First-principles data

Formula & Symmetry & System & Method & Remark & Result \\
\hline
TaRuPtCo & Pmmm & at 7.5 GPa & vdW-DF-cx & - & electronic DOS in a window of about ±0.2 eV centered on the Fermi energy 0.665 states/eV per atom; average band velocity magnitude at EF 3.896 10⁵ m/s \\
gamma-TiAl & P4/mmm & +2% uniaxial strain along [100] & revTPSS & - & electronic DOS in a window of about ±0.2 eV centered on the Fermi energy 0.869 states/eV per atom; average band velocity magnitude at EF 3.797 10⁵ m/s; total energy per atom referenced to zero strain 3.169 meV per atom; longitudinal stress in uniaxial tension (+) or compression (−) 3.095 GPa \\
cubic trivanadium silicide & - & - & PBE & doubtful: the average over energy may be far from the value at the Fermi level itself, and can even change the other way & electronic DOS in a window of about ±0.2 eV centered on the Fermi energy 1.517 states/eV per atom \\
L12 Pt3Ag & Pm-3m, No. 221 & - & PBEsol & - & electronic DOS in a window of about ±0.2 eV centered on the Fermi energy 0.873 states/eV per atom \\
intermetallic TaAl2 & Fm-3m, No. 225 & - & revTPSS & - & electronic DOS in a window of about ±0.2 eV centered on the Fermi energy 1.042 states/eV per atom; average band velocity magnitude at EF 3.770 10⁵ m/s \\
TaFeGe & P-62m & - & PBEsol & - & electronic DOS in a window of about ±0.2 eV centered on the Fermi energy 0.776 states/eV per atom; spin polarization P close to the Fermi level -1.70 %; highest spin magnetic moment among all atomic sites 0.059 μB \\
ScN (scandium nitride) & Fm-3m, No. 225 & under 16 GPa & PBEsol & - & electronic DOS in a window of about ±0.2 eV centered on the Fermi energy 0.035 states/eV per atom \\
intermetallic V4Au5 & I4/mmm, No. 139 & - & rVV10 & - & electronic DOS in a window of about ±0.2 eV centered on the Fermi energy 0.786 states/eV per atom \\